## In2S2BrI in Cm
RS-DDH results
computed electronic band gap: 3.19 eV

## La4Se3O4 in Amm2, No. 38, (010) plane strained biaxially by -2.4%, remaining dimensions unchanged
r2SCAN meta-GGA results
lowest zone-center optical phonon frequency (negative if imaginary): 34.06 cm⁻¹
long-wavelength refractive index n∞ averaged over polarisation directions: 2.932

## HfTaNbC3 in P4mm, No. 99
HSE06 hybrid DFT results
density of electronic states g(E) within roughly 0.4 eV on either side of the Fermi level: 0.243 states/eV per atom

## RbNa2P in Pmmn, No. 59
TASK results
remark: doubtful
harmonic mean of the directional hole effective masses: 1.587 m0

## B2 CoFe, +1.2% equibiaxial strain in (110)
r2SCAN-L results
density of electronic states g(E) within roughly 0.2 eV on either side of the Fermi level: 0.667 states/eV per atom
mean magnitude of the group velocity on the Fermi surface: 4.186 10⁵ m/s
spin polarization near EF: -56.51 %
largest atomic spin magnetic moment: 2.873 μ_B
strain energy per atom: 2.768 meV/atom
half-trace of the in-plane stress tensor (compression negative): 4.258 GPa
measured: unstrained CoFe (Pm-3m): ordered moment 2.9 μB (for Fe, ordered alloy, neutron diffraction and magnetometer)

## LaHBrI in R3m
rVV10 results
atomic volume: 27.9 A^3/atom

## TiPdGe in F-43m
PBEsol+DMFT results
long-time d-shell moment in the paramagnet (maximum over sites): 0.034 μ_B
largest instantaneous d-shell magnetic moment: 1.606 μ_B

## Sc3CoAu2 in P4/mmm, No. 123
r2SCAN meta-GGA results
lowest zone-center optical phonon frequency (negative if imaginary): 54.37 cm⁻¹

## ZnRh2In in Fm-3m, on the lattice of LiRh2In
HISS results
density of electronic states g(E) within roughly 0.2 eV on either side of the Fermi level: 0.232 states/eV per atom

## GeVTe3 in R-3, on the lattice of GeCrTe3
r2SCAN meta-GGA results
net magnetic moment μ: 0.40 μB per atom

## InP in P42/mnm, No. 136
HSEsol results
computed electronic band gap: 1.39 eV
measured: InP (cubic (-43m), F-43m): band gap 1.35 eV

## ordered AgBr0.2I0.8 in I4/mmm, No. 139
DFT (PBEsol) results
θD from elastic constants: 154.6 K

## Si5C3 in I-42m, No. 121, under uniaxial strain of +1.5% in the [001] direction
r2SCAN meta-GGA results
strain energy per atom: 2.171 meV/atom
uniaxial stress σ (positive in tension): 3.801 GPa

## NbRuRhPt in Pmmm
DFT (PBEsol) results
atomic volume: 14.5 A^3/atom

## Sr2SH2 in I4/mmm, No. 139
DFT (PBEsol) results
lowest zone-center optical phonon frequency (negative if imaginary): 95.62 cm⁻¹
direction-averaged optical dielectric constant: 4.848
long-wavelength refractive index n∞ averaged over polarisation directions: 2.202
linear birefringence (e-ray index minus o-ray index): 0.032

## HgTa2O6 in Imm2, No. 44
r2SCAN meta-GGA results
computed electronic band gap: 2.20 eV